Simulation summary

CGaW₂ [#160] by HSE06 → electronic density of states near the Fermi level (within about 0.2 eV) 0.454 states/eV per atom, average Fermi velocity 5.847 10⁵ m/s
Hf₂Se₄TaTe₂ [#12] by r2SCAN+D3(BJ) → lowest zone-centre optic mode frequency (negative when imaginary) 56.00 1/cm